Simulation summary

The (101) surface of L10 MnGa (space group P4/mmm) (13.1 Å film) was studied in PBEsol, where its density of states within about 0.2 eV of the Fermi level equals 0.589 states/eV per atom, its spin polarisation near the Fermi level equals -29.65 % and its largest spin moment on one atom equals 3.144 μB.
Within PBE, orthorhombic yttrium scandium aluminum nitride Y2Sc3AlN6 (space group #47) is found to have a bulk modulus of 182 GPa.
The (0 0 1) surface plane of monoclinic Ni-Al compound NiAl5 (space group #10) (d_slab = 6.5 Å) was studied in r2SCAN, where its surface energy equals 0.95 J/m².
A Ti-on-Sc substitution in tetragonal rubidium cadmium scandium nitride RbCdScN2 (space group #115) (Ti doping level: 16.7%) was studied in PBE, where its lattice constant c equals 6.770 Å, its mean distance from the doped site to its 4 nearest neighbours equals 2.020 Å and its change in volume per atom equals 1.486 %.
orthorhombic GeMoSi3W (space group #38) was studied in AM05, where its density of states within about 0.2 eV of the Fermi level equals 0.105 states/eV per atom.
Within PBEsol, the (0 0 1) surface plane of orthorhombic strontium nickel oxide SrNiO2 (space group #63) (d_slab = 5.6 Å) is found to have a density of states within about 0.2 eV of the Fermi level of 0.638 states/eV per atom, a spin polarisation near the Fermi level of -99.16 % and a largest spin moment on one atom of 0.690 μB.
A (110)-cut slab of cadmium selenide CdSe (~8 Å thick) was studied in PBE, where its ionization energy equals 4.96 eV.
Within MACE-MPA-0 (machine-learned potential), a substitutional In atom in hcp Au (1-in-36 replacement) is found to have a substitution energy of -0.49 eV.
A Sn-on-Ga substitution (site 2 of 6) in trigonal AsGa6N5 (space group #156) (Sn doping level: 16.7%) was studied in LDA, where its density of states within about 0.4 eV of the Fermi level equals 0.202 states/eV per atom.
Within PW91, monoclinic Ge2Ir2NiPdSi2 (space group #6) is found to have a density of states within about 0.4 eV of the Fermi level of 0.272 states/eV per atom.
Within r2SCAN, orthorhombic GePt2Si (space group #51) is found to have a density of states within about 0.4 eV of the Fermi level of 0.188 states/eV per atom.
Within LAK, a two-dimensional structure of tungsten molybdenum sulfide WMoS4 (remark: doubtful: it includes the strain energy of another functional's geometry) is found to have a formation energy of -0.89 eV per atom.
monoclinic GeO16PbSi4Sn2 (space group #8) was studied in PBE, where its hole mass (harmonic mean over directions) equals 1.572 m_e.
Within PBE, a neutral C vacancy defect (site 4 of 5) in rhombohedral C5Si4Ti (space group #160) (40-atom supercell) (remark: doubtful: the moment doesn't fit the electron count, so bands are partly filled on this k-mesh) is found to have a theoretical widest gap near the Fermi level of 0.276 eV and a theoretical gap between filled and empty levels of 0.000 eV.
Within PBEsol, the (11-20) surface plane of rhombohedral palladium nickel silicide PdNiSi4 (space group #166) (d_slab = 7.9 Å) is found to have a work function of 4.72 eV.
Within PET-MAD-S 1.6 (machine-learned potential), rhombohedral hafnium zirconium nitride HfZr4N5 (space group #166) is found to have a bulk modulus of 210 GPa.
A Sb-on-Ge substitution in tetragonal GeS4Sn (space group #88) (1-in-10 replacement) was studied in r2SCAN (remark: doubtful: it includes the strain energy of another functional's geometry), where its substitution energy equals 1.58 eV.
Within PBEsol, a neutral Mg vacancy defect in hexagonal Na-Mg-Sn compound Na2MgSn (space group #194) (biaxially strained by +1.5% in the (0001) plane, cell of 32 atoms) (remark: doubtful) is found to have a net spin moment of the cell of 0.090 μB.
Within WC+SOC, a N-on-O substitution (4-fold site) in hexagonal Gd2O3 (space group #164) (N doping level: 16.7%) (remark: doubtful) is found to have a net spin moment of the cell of 26.81 μB and a largest spin moment on one atom of 6.830 μB.
Within PBEsol, the (11-20) surface plane of trigonal C4Si3Sn (space group #156) (d_slab = 6.4 Å) is found to have a surface energy of 2.21 J/m².
Within PBE+D3(BJ), a two-dimensional structure of monoclinic BiCdClO2 (space group #11) (2 layers thick) is found to have an electron affinity of 4.04 eV.
monoclinic platinum nickel palladium silicide Pt4Ni3PdSi8 (space group #6) was studied in PBEsol, where its density of states within about 0.4 eV of the Fermi level equals 0.290 states/eV per atom and its energy of mixing from PtNiSi2 and PtPdSi2 in the Pm structure equals -4.292 meV/atom.
A neutral O vacancy defect (next to 4 Zn) in tetragonal magnesium zinc oxide MgZn2O3 (space group #119) (biaxially strained by -2.4% in the (001) plane, supercell of 30 atoms, pure-element chemical potentials) was studied in PBE (remark: doubtful: it includes the strain energy of another functional's geometry), where its formation energy equals 3.15 eV.
A two-dimensional structure of molybdenum telluride MoTe2 was studied in PBE, where its lattice constant a equals 3.566 Å and its height between the outermost atoms equals 3.624 Å.
Within HSE06@PBE, the (11-20) surface plane of trigonal AsGa2P (space group #156) (d_slab = 3.9 Å) is found to have a theoretical band gap of 2.58 eV. Experimentally, bulk GaP0.5As0.5 (alloy, F-43m) has a band gap of 2.05 eV.
Within LAK, a Mg-on-Bi substitution in a sheet of BiSbSe3 (1-in-4 replacement) (remark: doubtful) is found to have a work function of 5.51 eV.
IrCuAl4 (space group I422) was studied in PBE, where its bulk modulus equals 128 GPa.
Within LDA, orthorhombic hafnium zirconium niobium nitride HfZrNbN3 (space group #44) (remark: doubtful: it includes the strain energy of another functional's geometry) is found to have a formation energy of -2.16 eV per atom.
Within PBEsol, Cd substituting for In (site 2 of 6) in In6PAs3Sb2 (space group Cm) (1 in 12) is found to have a lattice constant a of 5.862 Å, a lattice constant b of 5.740 Å, a lattice constant c of 17.19 Å, a mean distance from the doped site to its 5 nearest neighbours of 2.904 Å and a change in volume per atom of -0.713 %.
The (010) surface of orthorhombic NiGe (space group Pnma) (3.5 Å film) was studied in PBE, where its surface energy equals 1.19 J/m².
Within PBEsol, the (0 1 0) surface plane of orthorhombic W-Mo compound WMo (space group #65) (d_slab = 8.9 Å) is found to have a mean distance to the nearest neighbour of 2.653 Å, a distance between the film's outermost nuclei of 6.552 Å and a shortest distance between two atoms of 2.634 Å.
Within r2SCAN, a Pb-on-Al substitution in wurtzite AlP (1-in-18 replacement) (remark: doubtful) is found to have a net spin moment of the cell of 0.496 μB and a largest spin moment on one atom of 0.045 μB.